DFT results

| crystal | symmetry | theory | remark | ΔE$_{mix}$ vs. F$\bar{4}$3m GaAs and F$\bar{4}$3m BAs [meV atom⁻¹] |
|---|---|---|---|---|
| Ga$_{3}$BAs$_{4}$ | #215 | PBE+D4 | - | 109.6 |
| GaBAs2 | P-4m2 | PBE+D4 | doubtful: the cell and its end members may not have kept one structure | 185.2 |